Simulation summary

When a neutral vacant Te site (site 3 of 3) in NbW₃Se₅Te₃ in #8 (relative to the pure elements, supercell of 24 atoms) is calculated with HSE06 (remark: doubtful: it includes the strain energy of another functional's geometry), the E_f is 2.7 eV. We ran PBEsol on neutral B at an interstitial site in Fe₂Pt in #62 (Fe-rich limit, 24-atom supercell) and found that its E_f is 0.0 eV. We ran HSE06 on a neutral vacant Sn site (next to 1 Co and 8 Sn) in CoSn₈ in #157 (Co-rich limit, 27-atom supercell) (remark: doubtful: it includes the strain energy of another functional's geometry) and found that its E_f is 0.3 eV. We ran r2SCAN on a neutral vacant Rb site in Rb₂KPdF₆ in #87 (relative to the pure elements, supercell of 30 atoms) and found that its E_f is 3.8 eV.